trigonal C1 Ga1 N1 Si1 [P3m1, no. 156] | PBEsol | volume per atom 11 Å3/atom